Calculated properties

PET-OMAD-S (machine-learned potential) predicts that minrecordite (CaZnC2O6) has a volume of 10.7 Å³/atom.